DFT results

Be3ZnO4 (Amm2, No. 38), N_{O} center (next to 4 Be), 1 in 16 by SevenNet-0 (machine-learned potential) → energy of substitution 4.83 eV
SnSi3C4 (P-43m, No. 215), Ga_{Sn} center, 1 in 8 by LDA (remark: doubtful) → energy of substitution -0.12 eV
La3YO6 (P3m1), Cl substituting for O (site 3 of 6), 1 in 18 by WC (remark: doubtful: it includes the strain energy of another functional's geometry) → energy of substitution 3.24 eV
cubic BaSnO3 (Pm-3m), Rb substituting for Ba, 1 in 7 by vdW-DF-C09 (remark: doubtful: it includes the strain energy of another functional's geometry) → energy of substitution 4.68 eV
gray selenium, As_{Se} center, 1 in 27 by r2SCAN+rVV10 (remark: doubtful: it includes the strain energy of another functional's geometry) → energy of substitution 0.48 eV
SrAg2Si2 (I4/mmm, No. 139), As_{Si} center, 1 in 10 by GGA-PBE → energy of substitution -0.63 eV
Ga2TeSe (P3m1), Br substituting for Se (site 3 of 4), 1 in 12 by PBE+D3(BJ) → energy of substitution 0.74 eV
magnesium plumbide (Fm-3m, No. 225), In_{Mg} center, 1 in 16 by GGA-PBE → energy of substitution 0.60 eV